DFT results

Calculations on the vapor-phase ligand metathesis of Nb(CH3O)5 with SiH2Cl2 giving Nb(CH3O)4Cl and SiH2ClOCH3 with r2SCAN-D4//ωB97X-D3(BJ) (remark: not checked against measurements; a lower saddle may exist) yield a relative enthalpy ΔH of the singlet TS in step 1 of 2 at 298 K (separated reactants as zero) of -14.7 kJ/mol.